Computed values

Al4 N2 P1 Sb1 (Pm), +1% uniaxial strain along [001] | DFT (PBEsol) | a 5.793 Å | lattice parameter b 3.511 Å | cell length c 6.364 Å | calculated density 3.704 g/cm^3 | mean distance to the closest neighbouring atom 2.065 Å | shortest Sb–X distance (X in the first shell) 2.584 Å
Mo2RuNi (P4/mmm) | DFT (PBEsol) | N(E) within ~0.2 eV of E$_{F}$ 0.632 states/eV per atom | average band velocity magnitude at E$_{F}$ 5.064 10⁵ m/s | shear modulus (VRH average) 130.0 GPa | isotropic Young's modulus in the Voigt–Reuss–Hill (VRH) scheme 338.6 GPa | second-order elastic constant C$_{11}$ 376.0 GPa | second-order elastic constant C$_{12}$ 262.6 GPa
Be1 I4 Zn1 (I222) | r2SCAN+D3(BJ) | conduction-band effective mass 0.71 mₑ
Ru3 Ta1 (I4/mmm) | rev-vdW-DF2 | N(E) within ~0.2 eV of E$_{F}$ 1.026 states/eV per atom | average band velocity magnitude at E$_{F}$ 4.518 10⁵ m/s